DFT results

When the band of the antisymmetric Si-O stretch of OH bonded to Si (mixed with the bend of OH bonded to Si; one mode per cell) at the reacting site before the step O-H* + HfCl4 → O-HfCl3* + HCl on a-SiO2 terminated by OH at an areal density of 4.1 nm⁻² (1.5 nm² cell) is calculated with DFT-PBEsol (remark: not checked against measurements; one small patch, and a learned potential made the glass; rough, from few k-points), the per-cell infrared absorption intensity summed over x and y in the surface plane is 22 km/mol.